Computed values

At the MACE-MPA-0 (machine-learned potential) level, BaEuRu4Al6 (space group P6/mmm) (remark: doubtful: it relaxed to a cell whose proportions differ from the given one's by over 8%; without LO-TO splitting) shows a highest phonon wavenumber at q = 0 (without LO–TO splitting) of 326 cm^-1.
At the DFT (PBEsol) level, GaAlP2 (space group P-4m2) shows an elastic modulus C33 of 130.8 GPa and an elastic modulus C44 of 62.86 GPa.
According to r2SCAN meta-GGA, Al3 Ga2 N6 Y1 (space group Cm) has a theoretical minimum direct energy gap of 3.151 eV.
At the r2SCAN meta-GGA level, Ca1 O6 Pb1 Zr2 (space group P4/mmm) (remark: doubtful: it includes the strain energy of another functional's geometry) shows an enthalpy of formation of -3.09 eV/atom.
At the DFT-LDA level, Ni4Al2BiSb (space group Pm) (-1% uniaxial strain along [001]) shows a lattice parameter along the a axis of 5.257 Å, a b of 3.849 Å, a length of lattice vector c of 5.699 Å, a D_calc of 8.922 g cm⁻³, a mean NN distance of 2.446 Å and a shortest Ni nearest-neighbour distance of 2.375 Å.
According to DFT (PBEsol), Ge1 O6 Si1 Zr1 (space group P2) has a theoretical energy gap of 4.44 eV.
According to DFT (PBE), Pd4S5F3 (space group Imm2) (at 12 GPa) has a D_calc of 5.797 g cm⁻³, a mean NN distance of 2.172 Å, a shortest S nearest-neighbour distance of 2.240 Å, a maximum first-shell S–neighbour separation r_max of 2.875 Å and a (V − V0)/V0 of -23.22 %.
According to GFN1-xTB (tight binding), As1 Ga1 In1 P1 (space group P3m1) (applied [1-100]–[11-20] shear of +1.8%) has a strain energy of 0.656 meV atom⁻¹ and a shear component of the stress tensor of 0.489 GPa.
At the DFT (PBE) level, Sn2GeSiO8 (space group Cmm2) shows a directional harmonic mean hole mass ⟨1/mh*⟩⁻¹ of 1.568 m0, a polycrystalline shear modulus in the Voigt-Reuss-Hill approximation of 110.0 GPa and a Young's modulus (Voigt–Reuss–Hill average) of 277.6 GPa.
According to DFT (PBEsol), Ge4 Si2 Ta3 (space group C2) (applied [010]–[001] shear of +1.5%) has an electronic density of states near the Fermi level (within about 0.2 eV) of 0.393 states/eV per atom, a strain energy of 1.312 meV atom⁻¹ and a shear component of the stress tensor of 1.813 GPa.
According to r2SCAN meta-GGA, C1 N2 Nb1 Ta2 (space group Pm) has a shortest N nearest-neighbour distance of 2.033 Å and a maximum first-shell N–neighbour separation r_max of 2.201 Å.
According to DFT (PBEsol), C2 Pt1 Rb2 (space group P-3m1) has an electron effective mass of 0.29 m0.
According to HSE06@PBE, Pb2 S1 Se5 Sn4 (space group Cm) (-0.5% strain applied along the [001] axis) (remark: doubtful: the step to a band edge, which was taken from another method's bands, may not hold here) has a theoretical energy gap of 0.27 eV.
At the r2SCAN meta-GGA level, Ca1 O5 Pb1 Se1 Ti2 (space group Amm2) shows a directional harmonic mean hole mass ⟨1/mh*⟩⁻¹ of 0.620 m0.
According to DFT (PBE), PtPdSi2 (space group Pmn21) (+2.4% uniaxial strain along [100]) has an electronic density of states near the Fermi level (within about 0.2 eV) of 0.225 states/eV per atom.
At the DFT (PBE) level, F4 Mg1 Mn1 (space group Cmmm) shows an electron effective mass of 0.52 m0.